DFT results

According to PBEsol, In2GaAuO6 (indium gallium gold oxide) (P-1) has a θ_D from the mean sound velocity of 411.7 K.